According to the study of a defect in HSE06 (on r²SCAN's structures), an interstitial hydrogen atom (Hᵢ) in enargite-type Cu₃PS₄ has a donor level below the CBM (HSE06) of 1.41 eV, an acceptor transition level of the defect above the valence band maximum (HSE06) of 0.83 eV and a HSE06 trap depth of the deepest defect level, relative to the nearest band edge of 0.83 eV.
According to the study of a defect in HSE06 (on r²SCAN+rVV10's structures), tellurium at the iodine position (Te_I) in monoclinic BaLaI₅ (P2₁/m, no. 11) has a donor level below the CBM (HSE06) of 2.06 eV, an acceptor transition level of the defect above the valence band maximum (HSE06) of 1.09 eV and a HSE06 trap depth of the deepest defect level, relative to the nearest band edge of 1.09 eV.
At the the study of a defect in HSE06 (on r²SCAN+rVV10's structures) level, an interstitial hydrogen atom (Hᵢ) in cubic Li₃Bi shows a donor level below the CBM (HSE06) of 0.76 eV, an acceptor transition level of the defect above the valence band maximum (HSE06) of 0.05 eV and a HSE06 trap depth of the deepest defect level, relative to the nearest band edge of 0.05 eV.
At the the study of a defect in HSE06 (on r²SCAN's structures) level, an interstitial hydrogen atom (Hᵢ) in cubic CdIr₂Se₄ (Fd3̄m, no. 227) shows a donor level below the CBM (HSE06) of 0.57 eV, an acceptor transition level of the defect above the valence band maximum (HSE06) of 1.10 eV and a HSE06 trap depth of the deepest defect level, relative to the nearest band edge of 0.57 eV.
At the a hydrogen-like model (on r²SCAN's band mass) level, a vacant phosphorus site (Va_P) in orthorhombic Ca₃InP₃ (Pnma, no. 62) (remark: a hydrogen-like estimate) shows a donor level below the CBM (HSE06) of 0.01 eV.
According to the study of a defect in HSE06 (on r²SCAN's structures), an interstitial hydrogen atom (Hᵢ) in monoclinic LaInF₆ (P2₁/m, no. 11) has a donor level below the CBM (HSE06) of 1.72 eV, an acceptor transition level of the defect above the valence band maximum (HSE06) of 5.65 eV and a HSE06 trap depth of the deepest defect level, relative to the nearest band edge of 1.72 eV.
At the the study of a defect in HSE06 (on r²SCAN+rVV10's structures) level, an interstitial hydrogen atom (Hᵢ) in orthorhombic NaCaAs (Pnma, no. 62) shows a donor level below the CBM (HSE06) of 1.02 eV, an acceptor transition level of the defect above the valence band maximum (HSE06) of 0.82 eV and a HSE06 trap depth of the deepest defect level, relative to the nearest band edge of 0.82 eV.
At the the study of a defect in HSE06 (on r²SCAN+rVV10's structures) level, nitrogen at the oxygen position (N_O) in orthorhombic K₂ZnO₂ (Ibam, no. 72) shows a donor level below the CBM (HSE06) of 3.21 eV, an acceptor transition level of the defect above the valence band maximum (HSE06) of 2.50 eV and a HSE06 trap depth of the deepest defect level, relative to the nearest band edge of 1.31 eV.